First-principles data

Calculations on AsGa2In2N3 [Pmm2] with LDA yield a formation energy of -0.33 eV atom⁻¹. Calculations on ZrCr2MoN4 [P3m1] (P3m1 order with 6% unlike pairs) with LDA yield a formation energy of -0.99 eV atom⁻¹. With LDA, we obtain for SSeZr [P3m1] a formation energy of -1.54 eV atom⁻¹. With MACE-MPA-0 (machine-learned potential), we obtain for CCrNb [P4/nmm] a formation energy of -0.39 eV atom⁻¹. Calculations on C4HfNbTa2V2 [Pm] with LDA (remark: doubtful: it includes the strain energy of another functional's geometry) yield a formation energy of -0.57 eV atom⁻¹. With PW91, we obtain for Pt3Sn7 [Im-3m] (remark: doubtful: it includes the strain energy of another functional's geometry) a formation energy of -0.26 eV atom⁻¹. Calculations on Cd4HgS5 [I-4] with MACE-MPA-0 (machine-learned potential) yield a formation energy of -0.54 eV atom⁻¹. With MACE-MPA-0 (machine-learned potential), we obtain for ThSi [Pm-3m] a formation energy of -0.43 eV atom⁻¹. Experimentally, ThSi (orthorhombic, Pnma) has a formation enthalpy of -128 kJ/mol (298 K).